compound	system	theory	remark	out-of-plane polar displacement of cations relative to anions in cation layer 25 [Å]
shorted PbTiO₃-based FeCAP (P4mm phase, (001) orientation) with Pt(001) electrodes	25 cation planes thick, ending in TiO2, fcc Pt strained to fit the film, abrupt single-domain model, planes counted from the interface that the polarization points away from	r²SCAN+rVV10	not checked against measurements	0.41